Calculated properties

## Y(0001) contact to monolayer MoSi2N4
r2SCAN+rVV10 with HSE06 band edges results
remark: this method failed a lab check: a barrier's change between two contacts, against spectra
n-type barrier height: -0.130 eV
p-type barrier height: 2.51 eV

## orthorhombic PdS2(001) with a B2 SmRh(100) overlayer
r2SCAN+rVV10 with HSE06 band edges results
remark: this method failed a lab check: a barrier's change between two metals on one substrate; 4f levels left out
n-type barrier height: 0.406 eV
p-type barrier height: 0.500 eV

## P21/m Ir4Si5(001) on F-43m ZnS(110)
r2SCAN+rVV10 with HSE06 band edges results
remark: this method failed a lab check: a barrier's change between two metals on one substrate
n-type barrier height: 1.39 eV
p-type barrier height: 2.02 eV

## NiSi2 contact on AlGaSb2(001)
r2SCAN with HSE06 band edges results
remark: this method failed a lab check: a barrier's change between two contacts on one III–V crystal; this method failed a lab check: a barrier's change between two nitrides or other such compounds on Si or Ge
n-type barrier height: 0.523 eV
p-type barrier height: 0.325 eV

## orthorhombic Si2N2O(100) with a tetragonal Sn(100) overlayer
r2SCAN+rVV10 with HSE06 band edges results
remark: this method failed a lab check: a barrier's change between two metals on one substrate
n-type barrier height: 3.72 eV
p-type barrier height: 2.93 eV

## interface between Rh(001) and MgTiO3(0001)
r2SCAN+rVV10 with HSE06 band edges results
n-type barrier height: 1.85 eV

## cubic BN(100) with a NaCl-type NdS(100) overlayer
r2SCAN+rVV10 with HSE06 band edges results
remark: this method failed a lab check: a barrier's change between two metals on one substrate; 4f levels left out
n-type barrier height: 2.48 eV
p-type barrier height: 3.31 eV

## interface between Cr(110) and Li2O(110)
r2SCAN+rVV10 with HSE06 band edges results
n-type barrier height: 2.94 eV

## Ga(010) contact to monolayer WSe2
r2SCAN+rVV10 with HSE06 band edges results
remark: this method failed a lab check: a barrier's change between two contacts, against spectra
n-type barrier height: 0.817 eV
p-type barrier height: 0.932 eV

## Sb contact on InP(100)
r2SCAN with HSE06 band edges results
remark: this method failed a lab check: a barrier's change between two contacts on one III–V crystal; this method failed a lab check: a barrier's change between two nitrides or other such compounds on Si or Ge
n-type barrier height: 0.490 eV
p-type barrier height: 0.846 eV

## HfN contact on Si(110)
r2SCAN with HSE06 band edges results
remark: this method failed a lab check: a barrier's change between two contacts on one III–V crystal; this method failed a lab check: a barrier's change between two nitrides or other such compounds on Si or Ge
n-type barrier height: 0.355 eV
p-type barrier height: 0.764 eV

## tetragonal BaSe3(101) with a tetragonal FePt(100) overlayer
r2SCAN+rVV10 with HSE06 band edges results
remark: this method failed a lab check: a barrier's change between two metals on one substrate
n-type barrier height: 1.02 eV
p-type barrier height: 0.839 eV